Calculated properties

formula & space group & method & result \\
\hline
BaCu2TiS3Se & P1 & PBEsol & hole mass (harmonic mean over directions) 0.556 m_e; shear modulus (Hill average) 21.18 GPa; Young's modulus (Hill average) 55.30 GPa; Poisson's ratio (Hill average) 0.305; longitudinal speed of sound in a polycrystal 4.105 km/s \\
SrPbN2 & I-42d & PBEsol & hole mass (harmonic mean over directions) 0.348 m_e \\